Calculated properties

We ran r²SCAN on N_{O}-F_{O} in monoclinic InGaZnO4 (P2/m) (ordered cation sublattice, most stable configuration taken separately for each charge state) (remark: the supercell may bias an open shell's anisotropy; not checked against measurements) and found that its lowest diagonal component of the elastic dipole tensor in its principal axes, for charge state +1 and a Fermi level at the valence band edge (positive if it swells the crystal) is 3.9 eV, its middle principal elastic dipole moment at charge +1, Fermi level at VBM (sign convention: positive expands the crystal) is 4.6 eV and its elastic dipole tensor, max. principal value (q = +1, EF at VBM, > 0 for expansion) is 10.1 eV.

When the band of the C-H stretch of CH2 bonded to C and N (the higher in wavenumber of 2 such; one mode per cell) at the reacting site after the step O-H* + O-Hf(NEtMe)3* → (O)2Hf(NEtMe)2* + HNEtMe (earlier: Hf(NEtMe)4 binds at O-H and loses NEtMe as HNEtMe) on amorphous SiO2 with 4.1 OH per nm² (1.5 nm² cell) is calculated with PBEsol (remark: such values missed their lab check in r2SCAN+rVV10; one small patch, and a learned potential made the glass; the product may have lower forms), the wave number (harmonic) is 2975 cm-1.

When off-center Cl on the Ti site in tetragonal Al3Ti (I4/mmm) (TiAl3 prototype, Pearson symbol tI8) is calculated with r²SCAN, the defect relaxation volume (256-site supercell) is 11.2 Å³, the separation between the defect atom and its nearest Al neighbour is 2.44 Å, the displacement of the Cl defect atom from its site center is 0.97 Å and the Bader charge of the Cl defect atom is -1.31 e.

When Ru adatom on Ru(0001) at a B step with a triangular microfacet and Sn at every third edge site is calculated with transition-state theory on r2SCAN+rVV10 with PBEsol's prefactor (remark: this method missed its lab check on barriers; the program warned about an electronic state; functionals disagree on its spin; the slab's magnetism may be an artefact; the added element's arrangement is assumed), the per-path rate constant for adatom hopping on the terrace at 25 °C is 44 s⁻¹, the per-path rate constant for adatom hopping on the terrace at 100 °C is 6900 s⁻¹, the per-path rate constant for adatom hopping on the terrace at 250 °C is 2.2e+06 s⁻¹ and the per-path rate constant for adatom hopping on the terrace at 400 °C is 5.3e+07 s⁻¹.

When a surface N atom (bonded to 2 H, and to F of the adsorbate; donating an H bond to F, donating an H bond to N; 1.6 Å above the adsorbate-free surface's top heavy atom) beside reacted F2 (split into FH2N (with NH2 from the slab, with no bond to the surface) and F (on Si)) on β-Si3N4(0001) with 6.0 NH2 and 6.0 NH per nm² (coverage 0.67 per nm²) is calculated with r2SCAN ΔSCF on r2SCAN+rVV10 geometries (remark: its lab check passed, but had no case like this; other products may be lower; less sure, as electrons probably drifted into a level that the hole pulls down), the N 1s BE (vs. E_vac of the adsorbate-free surface, one-point calibration to experiment) is 405.20 eV, the EB(N 1s) − EB(substrate N 1s) is 4.78 eV and the final-state relaxation term in BE(N 1s) − BE(substrate N 1s) is 1.53 eV.

We ran PBEsol on r2SCAN geometries on Cu_Zn at the (10-10) IDB* inversion domain boundary in hexagonal ZnO (P63mc) (defect charge of -1) (remark: not checked against measurements; the charge may not stay on the guest) and found that its segregation energy at the site closest to the fault plane (negative = bound) is -0.106 eV.

We ran harmonic transition-state theory on RPBE//rev-vdW-DF2 on the reaction Mo((CH3)3CN)(NH)* → Mo((CH3)3CN)* + NH* on Mo/N-terminated β-Mo2N(001) (remark: the program warned about an electronic state) and found that its log10 of the forward rate constant in s⁻¹ at 200 °C is -4.4, its log10 of the forward rate constant in s⁻¹ at 300 °C is -1.3, its log10 of the forward rate constant in s⁻¹ at 400 °C is 0.8 and its log10 kb (s⁻¹ per site, unit coverages) at 300 °C is 7.4.

When an isolated pair of neutral He and Se atoms (lowest electronic state found, positive if the Se end is positive) is calculated with scalar-relativistic r2SCAN, the dipole moment at R = 0.07 Å is -0.44 D, the dipole moment at R = 0.1 Å is -0.29 D, the dipole moment at R = 0.125 Å is -0.20 D, the dipole moment at R = 0.15 Å is -0.19 D, the dipole moment at R = 0.2 Å is -0.28 D and the dipole moment at R = 0.25 Å is -0.39 D.

We ran rev-vdW-DF2//r2SCAN+rVV10 on the reaction CoCp2 → C10H9Co* + H* (by C-H scission; CoCp2 = bis(cyclopentadienyl)cobalt) on bare W(110) (1.13 nm² cell) (remark: not checked against measurements) and found that its ΔE, separated reactants → adsorbed products is -2.54 eV.

We ran ωB97M-V//r2SCAN+rVV10 with a CCSD(T) cluster correction on the reaction Si2H6(g) + H* → Si2H5* + H2(g) (exchange with a surface group; the molecule's Si atom gives one of its own H atoms to the leaving group, and takes the surface's) at a surface Si atom at a step's edge on H-covered Si(001)-2×1 with unrebonded SB steps (4.73 nm² cell) (remark: not checked against measurements) and found that its energy barrier measured from the adsorbed state is 2.29 eV, its transition state energy with respect to the isolated reactants is 1.90 eV, its ΔE‡_rev (adsorbed products) is 2.10 eV and its maximum uphill energy along the full pathway through desorption, from any state to any later one is 2.29 eV.

We ran B3LYP-D4/C-PCM on the first transition state in the aqueous cleavage of the Si-O bond of Si(OSi(OH)3)F2-OSi(OH)3 (a cluster model of SiO2) by HF (3 further explicit waters, etchant at 1 mol/L, associative path; at this point: Si-F forms and H transfer) and found that its length of the Si–O bond to the leaving group is 1.617 Å, its imaginary-mode frequency νi (magnitude) is 246 cm-1, its interatomic distance r(Si-F) for the developing bond is 2.262 Å and its bond angle between the attacking and departing groups is 82 °.

When the (102) twin interface in monoclinic HfO2 is calculated with PBEsol (remark: not checked against measurements), the W_sep is 1.99 J m-2.

When a Ga atom (bonded to 5 O; 3.53 Å from the defect) at an O vacancy holding one H (charge +1; as H on metal; the missing O was bonded to 3 Ga; nearest metals Ga at 2.0 Å, Ga at 2.4 Å, Ga at 2.5 Å, Ga at 3.1 Å and Zn at 3.5 Å) in amorphous oxide of Ga and Zn in the atomic ratio 5:1 is calculated with LAK on r2SCAN geometries (remark: such values missed their lab check; a learned potential made the glass; the sign means little, as η is near 1), the ⁷¹Ga NMR quadrupolar coupling parameter C_Q is 8.9 MHz.

We ran r2SCAN-D4//ωB97X-D3(BJ) on the gas-phase dissociative ionization e⁻ + SiMe2(NHtBu) → SiMe(NHtBu) + CH3⁺ + 2 e⁻ (remark: not checked against measurements) and found that its Eth (thermochemical, 0 K) is 12.24 eV.

When the gas-phase reaction SiCl3(OMe) → SiCl3 + OMe is calculated with a collision-limit estimate on PBE0-D3(BJ) (remark: not checked against measurements), the log10 k∞ (s⁻¹), upper bound, 200 °C is -31.5, the log10 k∞ (s⁻¹), upper bound, 300 °C is -22.7 and the log10 k∞ (s⁻¹), upper bound, 400 °C is -16.5.

We ran scalar-relativistic Hartree-Fock on an isolated pair of neutral O and Na atoms (lowest electronic state found, head-on collision, by centre-of-mass energy) (remark: not checked against measurements) and found that its apsis of the collision at 1000 eV is 0.293 Å and its apsis of the collision at 3000 eV is 0.1642 Å.

When Ge (Fd-3m) with P on 1.56% of the Ge sites (6.8×10²⁰ cm⁻³) (periodic array of neutral dopants, at the undoped r2SCAN lattice, no spin-orbit coupling, conduction band edge taken at L) is calculated with r²SCAN (remark: not checked against measurements), the doped-to-undoped band velocity ratio at the Fermi surface, corrected for supercell band folding is 0.96, the Bloch spectral weight of the unfolded band at the Fermi level EF is 87 %, the P character of the band at the Fermi surface is 6.8 % and the host band weight on the substitution site before doping (at the Fermi surface) is 1.6 %.

When the gas-phase reaction Ir(acac)3 → Ir(acac)2 + acac (acac: acetylacetonate) is calculated with ωB97M-V//PBE0-D3(BJ) (remark: not checked against measurements), the ΔrH(298 K) is 311.5 kJ/mol.

We ran DD-RSH-CAM on a Sr_{B} center in h-BN (remark: this method missed its lab check on levels) and found that its ZPL of the conduction-band-to-defect transition (initial charge state 0) is 3.77 eV, its Franck–Condon relaxation energy on electron trapping by the 0 charge state is 0.85 eV, its mean phonon energy Eph for capture of an electron by the 0 charge state is 127 meV, its classical electron capture barrier for charge state 0 is 2.52 eV, its photoluminescence peak energy for radiative recombination of a conduction-band electron with the defect in charge state 0 is 2.92 eV and its free-to-bound emission linewidth at 300 K (electron capture in charge state 0) is 0.78 eV.

We ran r2SCAN ΔSCF on a Ga atom (neighbours O at 1.84, 1.85, 1.85 and 1.90 Å; nearest metal Ga at 2.82 Å; 2.01 Å from the defect) at an O vacancy (charge +2; the missing O was bonded to 3 Ga; nearest metals Ga at 2.0 Å, Ga at 2.1 Å, Ga at 2.7 Å, Ga at 3.0 Å and Ga at 3.0 Å) in Ga2O3 in the amorphous phase (remark: not checked against measurements; a learned potential made the glass; without the cell's charged background, about 0.2 eV higher per unit of positive charge) and found that its ΔBE(Ga 2p) relative to the Ga mean in the defect-free film is 0.18 eV.

We ran DD-RSH-CAM on a Ru_{i} center in zincblende AlP (remark: a lower state may be missing; less sure for a partly filled d or f shell; this method missed its lab check) and found that its (+2/+1) defect level above the top of the valence band is 0.82 eV, its (+2/+1) defect level below the bottom of the conduction band is 1.67 eV, its (+1/0) defect level above the top of the valence band is 1.39 eV and its (+1/0) defect level below the bottom of the conduction band is 1.10 eV.

We ran r²SCAN on H_{i}-N_{Se} in 2H-WSe2 (P63/mmc) (2H polytype, at the measured lattice, charge 0, C3v symmetry, local vibrational mode: the 4th highest of 5, 2-fold degenerate) and found that its harmonic frequency shift on replacing the defect's hydrogen with deuterium is -35.3 cm-1, its harmonic H/D frequency ratio with the defect's H replaced by D is 1.070 and its harmonic wavenumber shift Δν for ¹⁵N-for-¹⁴N substitution at the defect's nitrogen atom is -15.8 cm-1.

We ran rev-vdW-DF2 on the reaction H2* + Cl* → HCl* + H* on Si-terminated C49-TiSi2(021) (axes a < c < b) (remark: this method missed its lab check) and found that its transition-state energy relative to the separately adsorbed reactants is 1.40 eV.

We ran ωB97X-D3(BJ) on gaseous Zn(iBu)⁻ (singlet, anion of: isobutylzinc) and found that its zero-point vibrational energy (ZPVE) is 3.238 eV.